Crystal; Space group; Case; Functional; Remark; ω_max(Γ) [cm-1]; expt.
SnPt2Rh; P4/mmm; +2.4% uniaxial strain along [110]; hybrid DFT (HSE06); without LO-TO splitting; 208; -
Be2Cd3S4Se; R3m; -; hybrid DFT (HSE06); without LO-TO splitting; 632; -
AgPdY2; Fm-3m; -; PET-OMAD-S (machine-learned potential); without LO-TO splitting; 167; -
In4Cr; Im-3m; -; AM05; without LO-TO splitting; 269; -
WOCl4 (tungsten oxytetrachloride); I4; -1% biaxial strain in the (001) plane; rVV10; without LO-TO splitting; 776; -
alpha-diplatinum silicide; -; +1% uniaxial strain along [001]; hybrid DFT (HSE06); without LO-TO splitting; 331; -
Sc4SnO8; C2/m; -; DFT (r2SCAN); without LO-TO splitting; 693; -
wurtzite beryllium oxide; P63mc; -; DFT (r2SCAN); without LO-TO splitting; 890; highest zone-centre phonon 1097 cm⁻¹ (bromellite, Raman)